Simulation summary

Within PBE+D3(BJ), CdCl₂ (cadmium dichloride) in R3̄m (biaxially strained by +2% in the (0001) plane) is found to have an electron effective mass m* of 0.38 m_e.

GaInScN₃ in P3m1 was studied in DFT-PBEsol, where its elastic Debye temperature θD equals 584.8 K.

Within PET-OMat-S (machine-learned potential), Pb4SSe3 in P4/mmm (-3% uniaxial strain along [001]) is found to have a mean atomic volume of 28.6 A^3/atom.

Within DFT-PBEsol, Sn₂VTiS₈ in C2/m is found to have a mean atomic volume of 21.0 A^3/atom.

Within PBE+D3(BJ), gamma-gallium monoselenide (biaxially strained by +2% in the (0001) plane) is found to have a lowest ω_opt(Γ) (< 0 if imaginary) of 55.16 cm⁻¹.

NiNaF3 in Pm-3m (on the lattice of NiHgF3) was studied in MACE-MPA-0 (machine-learned potential), where its arithmetic mean of the Voigt and Reuss shear moduli equals 31.54 GPa, its aggregate Young's modulus Y (VRH) equals 80.23 GPa, its stiffness matrix element C11 equals 112.9 GPa, its stiffness matrix element C12 equals 31.49 GPa, its stiffness matrix element C44 equals 26.57 GPa and its Poisson's ratio (Hill) equals 0.272.

příbramite (copper antimony diselenide) in Pnma was studied in DFT-PBE, where its longest Se–X distance (X = first-shell neighbor) equals 2.766 Å.

Within DFT-PBEsol, BiP6 in C2/m is found to have a shortest center-to-vertex distance in the P coordination polyhedron of 2.243 Å and a longest P–X distance (X = first-shell neighbor) of 2.881 Å.